Computed values

With DFT-r2SCAN, we obtain for Hf4FeBi2 [I4/mcm] a ρλ along the worst axis of 52.6 ×10⁻¹⁶ Ω m² and a current spin polarization of 19 %.
Calculations on YAu<sub>2</sub>Sb [R3m] with DFT-r2SCAN yield a ρλ along the worst axis of 55.0 ×10⁻¹⁶ Ω m².
Calculations on Nb2Ru5ZnB2 [P4/mbm] with DFT-r2SCAN yield a ρλ along the worst axis of 30.2 ×10⁻¹⁶ Ω m².
With DFT-r2SCAN, we obtain for La2EuPt3Pb3 [Amm2] a ρλ along the worst axis of 53.7 ×10⁻¹⁶ Ω m².
Calculations on La<sub>2</sub>SiP [Cmcm] with r²SCAN+rVV10 yield a ρλ along the worst axis of 66.6 ×10⁻¹⁶ Ω m².
Calculations on ZrPdPt<sub>2</sub> [P4/mmm] with DFT-r2SCAN yield a ρλ along the worst axis of 57.5 ×10⁻¹⁶ Ω m².
Calculations on Y4Pd15Sn [P4/mmm] with DFT-r2SCAN yield a ρλ along the worst axis of 39.7 ×10⁻¹⁶ Ω m².
Calculations on La<sub>2</sub>TiPt<sub>4</sub>Ga<sub>3</sub> [P-4m2] with DFT-r2SCAN yield a ρλ along the worst axis of 119 ×10⁻¹⁶ Ω m².
With DFT-r2SCAN, we obtain for Pt<sub>2</sub>Sn<sub>5</sub> [R-3m] a ρλ along the worst axis of 17.2 ×10⁻¹⁶ Ω m².
With DFT-r2SCAN, we obtain for Ca<sub>3</sub>Pd<sub>2</sub>Ag [Cmmm] a ρλ along the worst axis of 20.5 ×10⁻¹⁶ Ω m².
With DFT-r2SCAN, we obtain for La<sub>2</sub>Mg<sub>2</sub>Co [P4/mmm] a ρλ along the worst axis of 21.5 ×10⁻¹⁶ Ω m² and a current spin polarization of 0.0 %.
Calculations on ScAl [Pbam] with DFT-r2SCAN yield a ρλ along the worst axis of 21.9 ×10⁻¹⁶ Ω m².
With DFT-r2SCAN, we obtain for NbCoPt<sub>2</sub> [P4/mmm] a ρλ along the worst axis of 14.6 ×10⁻¹⁶ Ω m².
Calculations on Zr5FeSn3 [P63/mcm] with DFT-r2SCAN yield a ρλ along the worst axis of 43.7 ×10⁻¹⁶ Ω m² and a current spin polarization of -8 %.
Calculations on Mg<sub>2</sub>Pt<sub>9</sub>Bi [P4/mmm] with DFT-r2SCAN yield a ρλ along the worst axis of 27.5 ×10⁻¹⁶ Ω m².
With DFT-r2SCAN, we obtain for Mg4FeRh5 [P4/mmm] a ρλ along the worst axis of 23.2 ×10⁻¹⁶ Ω m² and a current spin polarization of 12 %.
Calculations on LaMgCuGe<sub>2</sub> [I-4m2] with DFT-r2SCAN yield a ρλ along the worst axis of 27.8 ×10⁻¹⁶ Ω m².
With DFT-r2SCAN, we obtain for Sc4MgRh3 [P4/mmm] a ρλ along the worst axis of 13.9 ×10⁻¹⁶ Ω m².
Calculations on TiCoSn [Pnma] with DFT-r2SCAN yield a ρλ along the worst axis of 35.0 ×10⁻¹⁶ Ω m².
With DFT-r2SCAN, we obtain for Sr<sub>2</sub>IO<sub>6</sub> [P4/mnc] a ρλ along the worst axis of 295 ×10⁻¹⁶ Ω m² and a current spin polarization of -99 %.
Calculations on Y<sub>2</sub>CoSn<sub>4</sub> [Amm2] with DFT-r2SCAN yield a ρλ along the worst axis of 48.3 ×10⁻¹⁶ Ω m².
With DFT-r2SCAN, we obtain for Nb2Ni3Rh3 [Pmmm] a ρλ along the worst axis of 26.4 ×10⁻¹⁶ Ω m².
Calculations on La3Mn2Si2N3 [I4/mmm] with DFT-r2SCAN yield a ρλ along the worst axis of 252 ×10⁻¹⁶ Ω m².
With DFT-r2SCAN, we obtain for Mg<sub>4</sub>HfZn<sub>5</sub> [P4/mmm] a ρλ along the worst axis of 19.1 ×10⁻¹⁶ Ω m².